| compound | space group | expt. | method | calculated band gap [eV] |
|---|---|---|---|---|
| tetragonal Au3Cu | #139 | Au3Cu (ordered L1_2, Pm-3m): band gap = 0 eV (metallic, no gap) | HSE06 hybrid DFT | 0.00 |